When S at infinite dilution in ε-CoSi is calculated with r²SCAN, the heat of solution of S on Si's site is 1.40 eV, the heat of solution of S on Si's site at saturation is 2.42 eV and the change of volume by one atom of S on Si's site is 1.1 Å³.